We ran DFT (r2SCAN) on hcp Ru(0001) roughened by 0.25 monolayer of its own atoms on random lattice sites (mean value from 2 model surfaces, 101 Å² per periodic surface cell) (remark: not checked against measurements) and found that its fraction of reflected electrons that keep their in-plane wavevector is 0.34 and its fraction of electrons reflected into another band is 0.51.
We ran DFT (r2SCAN) on bcc Mo(110) under a thin melt-quenched TaN layer (layer of 45 atoms per nm², mean of 2 samples, 112 Å² surface cell) (remark: not checked against measurements; a learned potential made the layer) and found that its fraction of reflected electrons that keep their in-plane wavevector is 0.29 and its fraction of electrons reflected into another band is 0.44.